Relaxed structures from a DFT study of the Ga vacancy at the threading edge (a-type) dislocation in GaN (P63mc)

They can include metastable forms and reference structures, such as a clean host or a free molecule. Learned potentials proposed many of the starting structures, and made any amorphous part.

The defect in the dipole's cell (Ga339N340, charge -3), relaxed in r2SCAN:
679
Lattice="27.1075 0 -0.0001 1.6682 27.6389 -0.0003 0 0 10.3674" pbc="T T T"
Ga 16.173 0.243 -0.001
Ga 12.8 0.413 0.001
Ga 9.405 0.614 0.012
Ga 5.996 0.773 0.001
Ga 4.157 3.353 0
Ga 7.827 3.496 0.034
Ga 19.548 5.629 0
Ga 22.758 5.647 -0.001
Ga 18.022 8.421 0.005
Ga 21.132 8.386 0.005
Ga 24.237 8.454 0.004
Ga 14.948 8.553 0.001
Ga 27.29 8.63 -0.001
Ga 19.592 11.16 0.008
Ga 22.661 11.176 0.008
Ga 16.563 11.303 0.003
Ga 25.681 11.358 0.003
Ga 21.129 13.874 0.02
Ga 18.137 14.037 0.004
Ga 24.119 14.072 0.004
Ga 15.152 14.266 0
Ga 27.095 14.349 0.001
Ga 12.157 14.462 -0.001
Ga 3 14.554 0
Ga 16.8 17.016 0.013
Ga 25.47 17.068 0.017
Ga 13.777 17.211 0.002
Ga 1.402 17.275 0.003
Ga 4.495 17.391 0.001
Ga 7.609 17.415 0
Ga 10.711 17.351 0.002
Ga 12.416 20.069 0
Ga 6.02 20.17 -0.001
Ga 9.22 20.158 0
Ga 17.652 22.499 0.023
Ga 24.683 22.512 0.036
Ga 14.255 22.702 0
Ga 7.635 22.909 -0.001
Ga 10.925 22.855 0
Ga 19.476 25.109 0.003
Ga 22.865 25.103 0.001
Ga 16.073 25.278 0.005
Ga 26.282 25.266 0.003
Ga 12.682 25.474 0.003
Ga 9.313 25.627 0
Ga 4.955 6.423 0.08
N 2.031 5.93 1.95
N 10.039 6.049 1.925
N 5.039 6.34 1.897
N 18.032 8.434 1.95
N 24.23 8.466 1.948
N 14.966 8.572 1.945
N 27.28 8.647 1.941
N 11.953 8.774 1.93
N 3.12 8.957 1.915
N 9.001 9.023 1.908
N 6.123 9.139 1.894
N 19.6 11.181 1.945
N 22.65 11.196 1.944
N 16.577 11.322 1.943
N 25.666 11.373 1.941
N 13.58 11.528 1.94
N 1.529 11.647 1.935
N 10.602 11.745 1.929
N 4.54 11.85 1.923
N 7.598 11.9 1.912
N 21.127 13.919 1.943
N 18.139 14.055 1.935
N 24.114 14.083 1.934
N 15.16 14.287 1.943
N 27.083 14.365 1.941
N 12.165 14.486 1.939
N 2.993 14.567 1.937
N 9.137 14.63 1.934
N 6.06 14.659 1.933
N 19.705 16.769 1.895
N 22.564 16.768 1.895
N 16.767 17.03 1.947
N 13.761 17.229 1.943
N 1.416 17.285 1.942
N 4.499 17.399 1.943
N 7.609 17.425 1.943
N 10.706 17.366 1.944
N 18.566 19.725 1.858
N 23.711 19.736 1.861
N 15.501 19.936 1.93
N 26.804 19.965 1.927
N 2.848 20.099 1.944
N 12.374 20.075 1.946
N 6.029 20.168 1.949
N 9.21 20.159 1.949
N 21.126 22.36 1.932
N 16.176 0.219 1.965
N 19.514 0.152 1.964
N 22.856 0.197 1.963
N 26.244 0.338 1.961
N 12.802 0.379 1.965
N 2.552 0.53 1.963
N 9.393 0.605 1.976
N 5.987 0.738 1.975
N 17.889 2.898 1.961
N 21.172 2.882 1.96
N 24.477 2.948 1.96
N 14.59 2.995 1.961
N 0.72 3.091 1.96
N 11.243 3.165 1.961
N 4.141 3.312 1.967
N 7.772 3.475 1.982
N 19.554 5.628 1.956
N 22.756 5.645 1.955
N 16.36 5.693 1.955
N 25.959 5.747 1.952
N 13.18 5.832 1.951
N 21.133 8.396 1.95
N 25.497 17.078 1.95
N 17.633 22.467 1.979
N 24.725 22.479 1.97
N 14.232 22.694 1.96
N 28.123 22.698 1.955
N 4.345 22.845 1.957
N 10.918 22.842 1.96
N 7.635 22.895 1.959
N 19.471 25.092 1.972
N 22.866 25.082 1.969
N 26.291 25.242 1.963
N 16.068 25.252 1.967
N 2.594 25.43 1.96
N 12.674 25.457 1.966
N 5.976 25.594 1.964
N 9.313 25.603 1.966
Ga 19.522 1.997 2.592
Ga 22.837 2.038 2.591
Ga 16.209 2.065 2.591
Ga 12.861 2.227 2.591
Ga 26.19 2.173 2.59
Ga 2.493 2.373 2.589
Ga 9.44 2.499 2.599
Ga 6.016 2.651 2.591
Ga 17.931 4.74 2.594
Ga 21.157 4.722 2.594
Ga 14.709 4.84 2.591
Ga 24.391 4.786 2.592
Ga 0.521 4.926 2.588
Ga 11.476 5.011 2.59
Ga 3.791 5.15 2.578
Ga 8.11 5.506 2.626
Ga 16.447 7.531 2.595
Ga 19.569 7.464 2.597
Ga 22.704 7.48 2.597
Ga 25.821 7.583 2.594
Ga 13.368 7.668 2.587
Ga 1.778 7.767 2.58
Ga 7.5 7.884 2.595
Ga 10.351 7.854 2.563
Ga 4.715 8.072 2.561
Ga 21.129 10.222 2.599
Ga 18.046 10.264 2.598
Ga 24.21 10.296 2.597
Ga 15.008 10.409 2.591
Ga 27.242 10.483 2.589
Ga 12.008 10.601 2.583
Ga 3.106 10.759 2.583
Ga 9.039 10.802 2.573
Ga 6.098 10.908 2.565
Ga 19.595 12.995 2.601
Ga 22.666 13.011 2.601
Ga 16.58 13.153 2.592
Ga 25.681 13.204 2.591
Ga 13.596 13.364 2.589
Ga 1.546 13.473 2.59
Ga 10.605 13.56 2.585
Ga 4.555 13.655 2.586
Ga 7.593 13.69 2.583
Ga 21.134 15.718 2.592
Ga 18.157 15.875 2.591
Ga 24.121 15.901 2.593
Ga 15.198 16.127 2.594
Ga 27.074 16.201 2.596
Ga 12.192 16.318 2.59
Ga 2.989 16.392 2.59
Ga 9.142 16.448 2.589
Ga 6.061 16.475 2.589
Ga 16.958 18.879 2.56
Ga 25.332 18.931 2.561
Ga 1.307 19.12 2.581
Ga 13.896 19.068 2.583
Ga 4.455 19.229 2.586
Ga 10.77 19.198 2.587
Ga 7.617 19.254 2.588
Ga 19.428 21.373 2.631
Ga 15.871 21.747 2.578
Ga 26.46 21.779 2.571
Ga 2.713 21.929 2.583
Ga 12.536 21.906 2.585
Ga 6.001 22.003 2.587
Ga 9.263 21.995 2.588
Ga 21.165 24.185 2.574
Ga 17.733 24.299 2.584
Ga 24.608 24.289 2.578
Ga 14.324 24.53 2.587
Ga 28.036 24.526 2.582
Ga 4.318 24.687 2.586
Ga 7.647 24.743 2.588
Ga 10.963 24.689 2.589
Ga 19.495 26.941 2.59
Ga 22.859 26.93 2.589
Ga 16.118 27.094 2.591
Ga 26.248 27.072 2.589
Ga 2.556 27.266 2.589
Ga 12.717 27.31 2.592
Ga 5.981 27.458 2.587
Ga 9.336 27.472 2.589
Ga 19.787 18.53 2.653
Ga 22.514 18.514 2.663
Ga 22.733 21.3 2.657
N 21.155 19.878 2.987
N 17.935 4.748 4.548
N 21.16 4.731 4.548
N 14.715 4.845 4.547
N 24.395 4.798 4.546
N 0.533 4.939 4.543
N 11.486 5.013 4.548
N 3.818 5.165 4.538
N 8.271 5.17 4.516
N 16.452 7.522 4.54
N 19.57 7.459 4.543
N 22.703 7.475 4.542
N 25.814 7.571 4.536
N 13.38 7.655 4.53
N 1.757 7.752 4.521
N 10.368 7.829 4.506
N 4.663 8.097 4.478
N 7.449 8.098 4.507
N 18.043 10.244 4.538
N 21.131 10.207 4.539
N 24.218 10.275 4.537
N 15.002 10.381 4.532
N 27.252 10.455 4.53
N 12.01 10.58 4.526
N 3.101 10.751 4.517
N 9.049 10.835 4.504
N 6.062 10.986 4.485
N 19.588 12.965 4.534
N 22.68 12.98 4.534
N 16.55 13.105 4.529
N 25.717 13.156 4.529
N 13.584 13.341 4.532
N 1.561 13.454 4.529
N 10.601 13.557 4.525
N 4.551 13.669 4.519
N 7.589 13.7 4.517
N 21.14 15.666 4.516
N 18.094 15.78 4.516
N 24.187 15.809 4.519
N 15.179 16.1 4.535
N 27.096 16.177 4.535
N 12.18 16.303 4.535
N 2.998 16.387 4.532
N 9.137 16.444 4.532
N 6.063 16.474 4.531
N 19.574 18.329 4.536
N 22.727 18.339 4.55
N 16.876 18.856 4.511
N 25.417 18.908 4.512
N 1.342 19.113 4.533
N 13.86 19.054 4.536
N 4.466 19.229 4.539
N 10.757 19.193 4.54
N 7.616 19.255 4.54
N 2.72 21.946 4.549
N 6.001 22.015 4.549
N 24.621 24.37 4.55
N 28.044 24.568 4.549
N 19.526 2.017 4.554
N 16.22 2.082 4.553
N 22.838 2.062 4.552
N 12.882 2.243 4.553
N 26.188 2.207 4.551
N 2.488 2.413 4.555
N 9.501 2.421 4.56
N 5.985 2.649 4.57
N 19.226 21.493 4.609
N 23.066 21.508 4.609
N 15.838 21.756 4.556
N 26.496 21.792 4.551
N 12.528 21.917 4.552
N 9.259 22.004 4.55
N 21.167 24.17 4.562
N 17.722 24.362 4.555
N 14.323 24.554 4.554
N 4.32 24.713 4.553
N 10.959 24.705 4.556
N 7.644 24.757 4.554
N 19.503 26.96 4.559
N 22.858 26.956 4.557
N 16.121 27.126 4.556
N 26.252 27.115 4.553
N 2.558 27.306 4.554
N 12.733 27.31 4.558
N 5.976 27.477 4.559
N 9.329 27.479 4.561
Ga 21.143 19.307 4.939
Ga 9.849 6.024 5.118
Ga 8.949 8.967 5.111
Ga 6.113 9.178 5.112
Ga 16.173 0.24 5.182
Ga 19.513 0.17 5.182
Ga 22.857 0.218 5.181
Ga 12.798 0.415 5.182
Ga 26.249 0.375 5.181
Ga 2.563 0.578 5.18
Ga 9.407 0.611 5.175
Ga 5.997 0.772 5.178
Ga 17.884 2.912 5.182
Ga 21.171 2.895 5.182
Ga 14.582 3.016 5.177
Ga 24.48 2.967 5.18
Ga 0.733 3.121 5.178
Ga 11.23 3.201 5.165
Ga 4.176 3.357 5.178
Ga 7.845 3.484 5.154
Ga 19.549 5.627 5.184
Ga 22.76 5.645 5.184
Ga 16.342 5.691 5.181
Ga 25.98 5.748 5.18
Ga 13.13 5.828 5.167
Ga 2.083 5.944 5.172
Ga 5.114 6.43 5.244
Ga 18.021 8.417 5.188
Ga 21.132 8.382 5.189
Ga 24.237 8.449 5.187
Ga 14.941 8.545 5.181
Ga 27.294 8.62 5.181
Ga 11.908 8.724 5.168
Ga 3.13 8.931 5.173
Ga 19.593 11.155 5.192
Ga 22.66 11.17 5.192
Ga 16.552 11.283 5.187
Ga 25.691 11.336 5.187
Ga 13.558 11.491 5.178
Ga 1.548 11.62 5.179
Ga 10.587 11.711 5.164
Ga 4.539 11.849 5.167
Ga 7.594 11.874 5.159
Ga 21.129 13.881 5.187
Ga 18.1 13.991 5.191
Ga 24.157 14.021 5.193
Ga 15.14 14.256 5.181
Ga 27.105 14.34 5.181
Ga 12.15 14.46 5.179
Ga 3.004 14.557 5.18
Ga 6.064 14.643 5.176
Ga 9.13 14.609 5.177
Ga 19.644 16.615 5.223
Ga 22.627 16.624 5.232
Ga 16.757 17.013 5.166
Ga 25.509 17.066 5.165
Ga 13.748 17.212 5.183
Ga 1.427 17.278 5.183
Ga 4.505 17.392 5.183
Ga 7.608 17.416 5.182
Ga 10.699 17.353 5.183
Ga 18.478 19.706 5.227
Ga 23.808 19.73 5.233
Ga 15.467 19.934 5.186
Ga 26.838 19.974 5.183
Ga 2.861 20.108 5.182
Ga 12.36 20.077 5.184
Ga 6.032 20.174 5.183
Ga 9.206 20.162 5.184
Ga 17.61 22.522 5.181
Ga 24.711 22.53 5.163
Ga 14.231 22.72 5.182
Ga 28.117 22.734 5.178
Ga 4.346 22.87 5.181
Ga 7.634 22.914 5.182
Ga 10.916 22.863 5.183
Ga 19.473 25.098 5.181
Ga 22.868 25.094 5.179
Ga 16.066 25.287 5.183
Ga 26.289 25.275 5.179
Ga 2.597 25.469 5.181
Ga 12.678 25.479 5.183
Ga 5.98 25.625 5.18
Ga 9.311 25.629 5.182
Ga 21.16 22.306 5.256
N 21.13 19.55 6.808
N 6.044 9.239 7.042
N 16.174 0.221 7.148
N 19.513 0.155 7.148
N 22.858 0.199 7.146
N 26.248 0.342 7.145
N 12.8 0.381 7.149
N 2.556 0.536 7.147
N 9.402 0.564 7.149
N 17.887 2.9 7.144
N 21.172 2.883 7.144
N 24.481 2.949 7.143
N 14.585 2.999 7.143
N 0.73 3.096 7.144
N 11.235 3.166 7.143
N 4.162 3.314 7.147
N 7.802 3.384 7.142
N 19.55 5.627 7.14
N 22.76 5.643 7.14
N 16.345 5.693 7.139
N 25.978 5.747 7.137
N 13.139 5.836 7.132
N 2.087 5.938 7.13
N 9.908 6.051 7.108
N 5.228 6.331 7.101
N 18.028 8.431 7.133
N 21.133 8.393 7.134
N 24.232 8.463 7.132
N 14.955 8.568 7.129
N 27.286 8.643 7.126
N 11.931 8.76 7.114
N 3.13 8.943 7.102
N 9.037 9.066 7.055
N 19.599 11.175 7.128
N 22.651 11.191 7.128
N 16.572 11.312 7.129
N 25.669 11.366 7.127
N 13.579 11.521 7.123
N 1.528 11.641 7.118
N 10.618 11.759 7.105
N 4.513 11.881 7.101
N 7.595 11.914 7.097
N 21.127 13.909 7.112
N 18.125 14.034 7.126
N 24.125 14.069 7.128
N 15.156 14.279 7.126
N 27.085 14.359 7.124
N 12.168 14.489 7.122
N 2.985 14.577 7.12
N 9.139 14.635 7.117
N 6.057 14.665 7.116
N 19.672 16.699 7.132
N 22.589 16.719 7.138
N 16.753 17.025 7.114
N 25.508 17.075 7.113
N 13.752 17.229 7.127
N 1.42 17.289 7.126
N 4.5 17.403 7.127
N 7.608 17.428 7.127
N 10.704 17.368 7.128
N 15.468 19.931 7.137
N 26.83 19.962 7.134
N 2.858 20.102 7.133
N 12.361 20.076 7.136
N 6.03 20.169 7.135
N 9.206 20.159 7.136
N 17.609 22.505 7.147
N 24.719 22.514 7.135
N 14.23 22.695 7.145
N 28.119 22.703 7.139
N 4.344 22.847 7.141
N 10.916 22.841 7.144
N 7.633 22.894 7.143
N 22.869 25.088 7.148
N 26.293 25.246 7.144
N 2.594 25.433 7.144
N 12.677 25.446 7.148
N 5.975 25.593 7.148
N 9.312 25.596 7.15
N 5.99 0.728 7.157
N 18.442 19.762 7.16
N 23.832 19.786 7.165
N 21.162 22.343 7.197
N 19.47 25.092 7.151
N 16.064 25.259 7.15
Ga 19.814 18.545 7.646
Ga 3.864 5.168 7.732
Ga 4.726 8.059 7.73
Ga 22.458 18.57 7.652
Ga 19.284 21.481 7.736
Ga 23.041 21.513 7.743
Ga 19.521 2 7.776
Ga 22.839 2.041 7.775
Ga 16.208 2.068 7.775
Ga 12.864 2.228 7.776
Ga 26.195 2.178 7.774
Ga 2.501 2.381 7.774
Ga 9.488 2.402 7.793
Ga 5.998 2.621 7.784
Ga 17.925 4.742 7.777
Ga 21.158 4.722 7.777
Ga 14.692 4.842 7.774
Ga 24.401 4.788 7.775
Ga 0.552 4.933 7.764
Ga 11.461 5.012 7.77
Ga 16.442 7.531 7.78
Ga 19.567 7.463 7.782
Ga 22.705 7.479 7.781
Ga 25.824 7.582 7.778
Ga 13.36 7.671 7.776
Ga 1.783 7.767 7.77
Ga 10.334 7.863 7.768
Ga 21.129 10.22 7.784
Ga 18.046 10.26 7.782
Ga 24.21 10.293 7.782
Ga 15.006 10.404 7.778
Ga 27.242 10.479 7.776
Ga 12.01 10.597 7.766
Ga 3.104 10.755 7.764
Ga 9.065 10.869 7.762
Ga 6.06 10.996 7.767
Ga 19.596 12.992 7.782
Ga 22.665 13.008 7.782
Ga 16.571 13.141 7.78
Ga 25.687 13.196 7.78
Ga 13.594 13.361 7.772
Ga 1.547 13.469 7.772
Ga 10.611 13.573 7.771
Ga 4.544 13.678 7.773
Ga 7.593 13.709 7.768
Ga 21.135 15.696 7.793
Ga 18.124 15.853 7.783
Ga 24.147 15.89 7.784
Ga 15.191 16.123 7.769
Ga 27.079 16.197 7.769
Ga 12.189 16.319 7.774
Ga 2.988 16.398 7.775
Ga 6.061 16.481 7.774
Ga 9.142 16.452 7.774
Ga 16.91 18.851 7.799
Ga 25.376 18.898 7.8
Ga 1.322 19.119 7.778
Ga 13.876 19.064 7.779
Ga 4.459 19.23 7.775
Ga 10.764 19.198 7.776
Ga 7.616 19.255 7.775
Ga 15.86 21.741 7.766
Ga 26.472 21.771 7.761
Ga 2.712 21.93 7.769
Ga 12.535 21.906 7.771
Ga 6 22.003 7.772
Ga 9.261 21.995 7.773
Ga 21.166 24.202 7.775
Ga 17.724 24.328 7.777
Ga 24.618 24.332 7.773
Ga 14.325 24.527 7.776
Ga 28.039 24.529 7.772
Ga 4.317 24.687 7.772
Ga 7.645 24.739 7.774
Ga 10.963 24.685 7.775
Ga 19.495 26.945 7.773
Ga 22.859 26.937 7.773
Ga 16.116 27.1 7.777
Ga 26.251 27.079 7.774
Ga 2.559 27.269 7.773
Ga 12.728 27.289 7.78
Ga 5.979 27.452 7.773
Ga 9.334 27.457 7.776
Ga 8.384 5.092 7.864
Ga 7.492 8.404 7.854
N 4.67 8.096 9.644
N 7.49 8.116 9.64
N 20.337 18.485 9.606
N 21.941 18.497 9.611
N 19.526 2.019 9.737
N 16.218 2.084 9.737
N 22.838 2.063 9.736
N 12.883 2.242 9.737
N 26.185 2.202 9.734
N 2.48 2.405 9.738
N 17.935 4.75 9.731
N 21.159 4.733 9.731
N 14.715 4.846 9.726
N 24.391 4.798 9.728
N 0.518 4.935 9.718
N 11.495 5.013 9.713
N 3.769 5.143 9.686
N 8.313 5.174 9.687
N 16.454 7.525 9.723
N 19.571 7.461 9.726
N 22.704 7.478 9.725
N 25.814 7.574 9.72
N 13.386 7.659 9.714
N 1.756 7.755 9.71
N 10.377 7.838 9.69
N 18.044 10.249 9.722
N 21.132 10.211 9.724
N 24.218 10.28 9.721
N 15.011 10.395 9.719
N 27.244 10.47 9.716
N 12.015 10.587 9.707
N 3.1 10.755 9.696
N 9.055 10.831 9.689
N 6.067 10.956 9.686
N 19.592 12.969 9.715
N 22.676 12.985 9.716
N 16.579 13.139 9.719
N 25.687 13.194 9.719
N 13.596 13.35 9.716
N 1.55 13.462 9.713
N 10.606 13.559 9.71
N 4.55 13.663 9.706
N 7.589 13.697 9.701
N 21.14 15.631 9.705
N 18.175 15.864 9.713
N 24.106 15.901 9.715
N 15.222 16.115 9.717
N 27.055 16.192 9.716
N 12.201 16.309 9.72
N 2.981 16.389 9.718
N 9.143 16.445 9.717
N 6.058 16.475 9.716
N 17.154 18.836 9.732
N 25.142 18.885 9.733
N 1.246 19.11 9.729
N 13.961 19.053 9.732
N 4.436 19.229 9.727
N 10.789 19.194 9.729
N 7.617 19.255 9.727
N 19.319 21.535 9.718
N 22.998 21.558 9.723
N 15.884 21.744 9.735
N 26.455 21.777 9.726
N 2.704 21.938 9.732
N 12.546 21.91 9.736
N 5.998 22.011 9.733
N 9.265 22 9.734
N 21.168 24.217 9.744
N 17.734 24.35 9.747
N 24.612 24.358 9.74
N 14.331 24.542 9.741
N 28.035 24.553 9.736
N 4.317 24.707 9.737
N 10.963 24.7 9.74
N 7.644 24.753 9.738
N 19.5 26.968 9.741
N 22.861 26.963 9.74
N 16.123 27.12 9.741
N 26.249 27.109 9.737
N 2.553 27.298 9.737
N 12.733 27.308 9.744
N 5.975 27.475 9.743
N 9.33 27.479 9.745
N 9.497 2.426 9.752
N 5.976 2.656 9.756
Ga 19.746 16.735 10.34
Ga 22.523 16.75 10.34
Ga 18.891 19.725 10.334
Ga 23.402 19.749 10.338
Ga 21.156 22.325 10.34
Ga 19.513 0.173 10.366
Ga 22.858 0.22 10.365
Ga 26.246 0.37 10.366
Ga 2.559 0.571 10.364
Ga 17.884 2.913 10.366
Ga 21.171 2.896 10.366
Ga 14.583 3.017 10.363
Ga 24.479 2.967 10.364
Ga 0.725 3.117 10.362
Ga 11.237 3.203 10.361
Ga 16.343 5.693 10.365
Ga 25.971 5.749 10.362
Ga 13.137 5.83 10.361
Ga 2.047 5.936 10.36
Ga 9.9 6.04 10.363
Ga 11.921 8.734 10.359
Ga 3.132 8.938 10.357
Ga 8.981 8.97 10.365
Ga 6.115 9.136 10.357
Ga 13.563 11.498 10.365
Ga 1.547 11.626 10.364
Ga 10.59 11.713 10.362
Ga 4.544 11.839 10.363
Ga 7.595 11.869 10.353
Ga 6.064 14.642 10.363
Ga 9.131 14.607 10.364
Ga 15.625 19.912 10.363
Ga 26.685 19.951 10.361
Ga 2.809 20.099 10.365
Ga 28.095 22.713 10.364
Ga 4.337 22.862 10.365
Ga 2.59 25.459 10.365
Ga 5.979 25.621 10.366
